Simulation summary

Within r2SCAN+DMFT at 600 K with a fixed double counting, V13O16 [No. 217] (double counting: fixed, bands: r2scan, kelvin: 600) is found to have a sensitivity of the electrical resistivity to a factor-of-ten decrease in the assumed scattering rate of 6 %, a thermoelectric power factor S²σ of the paramagnetic phase at 600 K from DMFT of 12.3 μW/(cm K²) and a κe(600 K) from paramagnetic DMFT of 2.5 W/(m·K).